Calculated properties

FeIr8 [I4/mmm, No. 139] (+3% biaxial strain in the (001) plane) was studied in HSE06, where its theoretical band gap equals 0.00 eV.
Within mBEEF, Ag2ZnSnS4 [P-42c, No. 112] is found to have a theoretical smallest direct gap of 0.880 eV.
Pb3CdSnTe5 [R-3m, No. 166] (R3m order with 14% unlike pairs) was studied in PBEsol (remark: doubtful: the gap is so narrow that the bands may be inverted), where its me* equals 0.43 m_0.
Within LAK, TiCo4Al5 [P4/mmm, No. 123] (remark: doubtful: it includes the strain energy of another functional's geometry) is found to have a ΔEf of -0.42 eV/atom.
Within r2SCAN, InCdCrBr6 [P312, No. 149] is found to have a highest spin moment of any atom of 2.836 Bohr magnetons.
Within LDA, C20H10Cl8O4 [P-1] (remark: doubtful: it includes the strain energy of another functional's geometry) is found to have a ΔEf of -0.26 eV/atom.
RhPdAs [P4/nmm, No. 129] (-0.8% uniaxial strain along [100]) was studied in HSE06, where its mean atomic volume equals 15.3 A^3/atom.
Within EAM (force field), Mo15Co [Pm-3m, No. 221] (remark: without LO-TO splitting) is found to have a highest optical phonon frequency at Γ of 292 cm⁻¹.